First-principles data

- hexagonal CaPtGe in P-62m: GGA-PBEsol C33 150.0 GPa, C44 48.23 GPa, VRH Poisson's ratio 0.331, polycrystalline longitudinal sound velocity 4.060 km s⁻¹, aggregate shear-wave velocity V_S 2.039 km s⁻¹, θ_D from elastic constants 255.0 K
- BaCa4Te2Se3 in Cm: HSE energy relative to the composition-weighted average of BaCa4Te5 and BaCa4Se5 in their C2/m forms 21.75 meV/atom
- tetragonal Ca2RhPt3Sn4 in P-4m2, neutral antisite Pt on the Sn sublattice (PtSn) (site 2 of 3), cell size N_atoms = 30: HISS electronic density of states near the Fermi level (within about 0.4 eV) 0.373 states/eV per atom
- GaVO4 in C2/m, (001) surface, 18.6 Å film: HSE average nearest-neighbour interatomic distance 1.760 Å, film thickness measured between the outermost atomic centers 17.10 Å, min. internuclear distance 1.620 Å
- rhombohedral Rh3InGaS2 in R-3m: PET-OMat-S (machine-learned potential) bulk modulus 111 GPa
- MgZr2Au3, (101) slab, approximately 12 Å in thickness, {301}-oriented with respect to the parent tetragonal axes: BLYP WF 3.68 eV
- trigonal ordered Sr0.25Ca0.75Zn2 in P3m1, neutral antisite Sr on the Ca sublattice (SrCa) (next to 3 Ca, 1 Sr and 12 Zn), 36-atom cell, μ_i = μ_i(pure element): PET-OMAD-S (machine-learned potential) E_form 0.35 eV
- SnSSe in Pmc21: r²SCAN threshold energy for strong absorption (10 per micrometer) 2.276 eV, optical reflectivity at a wavelength of 589 nm 30.50 %, RI at 589 nm 3.437, extinction coefficient at 589 nm 0.306, RI at 193 nm 2.212, extinction coefficient at 193 nm 2.512
- tetragonal HfPd2Ag in P4/mmm, Ta replacing Hf (TaHf), site fraction 1/8: GGA-PBEsol (remark: doubtful) substitution energy E_sub 1.52 eV
- tetragonal ordered Co2FeSi0.75Ge0.25 in P4/mmm: GGA-PBEsol largest single-site spin moment (m_max) 2.762 μ_B
- triclinic V9Te2Se6 in P1: BEEF-vdW (remark: doubtful: it includes the strain energy of another functional's geometry) ΔH_f -0.49 eV/atom
- Cu3Sn2Bi in P63/mmc, (10-10) surface, 3.6 Å film: HSE electronic density of states near the Fermi level (within about 0.2 eV) 0.426 states/eV per atom
- hexagonal Ru3Ni in P-6m2: GGA-PBEsol θ_D from elastic constants 526.0 K
- orthorhombic Au2Ag4In3Sn in Amm2: GGA-PBEsol (remark: doubtful: the cell and its end members may not have kept one structure) energy relative to the composition-weighted average of AuAg2In2 and AuAg2Sn2 in their I4mm forms 9.449 meV/atom
- cubic SrLaAuIn in F-43m, Ba replacing La (BaLa), site fraction 1/8: GGA-PBEsol substitution energy E_sub 0.20 eV
- monoclinic ordered Hf0.4Zr0.6C(1 0 0) in C2/m, film 4.7 angstroms in thickness: HSE (remark: doubtful: it includes the strain energy of another functional's geometry) surface energy 4.27 J/m^2
- orthorhombic TaMoCo5Al in Amm2, neutral Co vacancy (VCo) (site 3 of 3), 32-atom cell, μ_i = μ_i(pure element): r²SCAN E_form 0.85 eV
- orthorhombic Ta5Ga2Si in Fmmm, neutral Si vacancy (VSi), 32-atom cell, μ_i = μ_i(pure element): BEEF-vdW (remark: doubtful: it includes the strain energy of another functional's geometry) E_form 5.09 eV
- Pd2PtAu7Ag in Cm: r²SCAN mean bond length at the Au site for 12-fold coordination 2.879 Å, mean bond length at the Pt site for 12-fold coordination 2.862 Å
- triclinic NiBiAsO5 in P-1, Ag replacing Ni (AgNi), site fraction 1/4: PBEsol+U M_tot per cell 7 μ_B, largest single-site spin moment (m_max) 1.824 μ_B
- monoclinic Rb2TeO2F4 in C2/m: HSE calculated min. direct gap 5.217 eV
- ZrGeO4 in I41/amd: r2SCAN+rVV10 ΔH_f -2.84 eV/atom
- rhombohedral Zn13Al2 in R-3m, neutral antisite Al on the Zn sublattice (AlZn) (9-fold site), cell size N_atoms = 30: MS1 electronic density of states near the Fermi level (within about 0.4 eV) 0.262 states/eV per atom
- triclinic MgGeF4 in P1, free-standing 2D crystal, layer number N = 1: HSEsol (remark: doubtful) average electron effective mass 1.62 m_0
- hexagonal Sc2HfB6 in P6/mmm, neutral B self-interstitial (B_i), cell size N_atoms = 27: r²SCAN displacement d_max of the most displaced host atom 0.725 Å
- triclinic ordered RbGaSe1.5S0.5 in P1: r²SCAN bulk modulus 16 GPa
- orthorhombic Ti2NbB4(1 0 0) in Immm, film 7.6 angstroms in thickness: MACE-MPA-0 (machine-learned potential) surface energy 3.26 J/m^2
- tetragonal ordered ZnTe0.5S0.5 in P-4m2: PET-OMat-S+D3(BJ) (machine-learned potential) average volume per atom 23.6 Å³ per atom
- rhombohedral In4GaAlN6 in R3, O replacing N (ON) (next to 4 In), site fraction 1/12: r²SCAN substitution energy E_sub -2.11 eV
- Cr2FeGaN in P4/mmm, neutral Cr-on-Fe antisite, 30-atom cell: PBEsol+DMFT largest persistent d-electron local moment in the paramagnet 2.794 μ_B, max. d-shell μ_inst 3.236 μ_B
- monoclinic In2Al5P2As5 in Cm, Pb replacing In (PbIn) (next to 4 As), site fraction 1/6: BEEF-vdW substitution energy E_sub 1.38 eV
- TiWMn4 in F-43m: BLYP electronic density of states near the Fermi level (within about 0.4 eV) 1.436 states/eV per atom